[HSE06 ΔSCF on r²SCAN+rVV10 geometries] amorphous SiO2 surface with OH at an areal density of 4.1 nm⁻², surface O atom (bonded to Si, and to Si of the adsorbate; 0.4 Å below the adsorbate-free surface's top heavy atom) beside the adsorbed product of the step O-H* + Si(nPr)Cl3 → O-SiCl3* + C3H8, at a coverage of 0.69/nm² (remark: its lab check passed, but had no case like this; one small patch, and a learned potential made the glass; the surface is metastable, as it has a lower form; the product may have lower forms): core-level O 1s binding energy (from the vacuum level of the adsorbate-free surface, calibrated to one measured line) = 538.52 eV, core-level O 1s binding-energy shift (relative to the substrate's own line) = 0.35 eV